First-principles data

formula; functional; surface energy [J/m²]; clearing potential [eV]; distance to a phase boundary [eV]; segregation energy [eV]
As in Si(001) at +3.5% strain under Ga at Δμ = −0.65 eV; VASP (PBE); 1.21; -0.443; 0.21; -1.37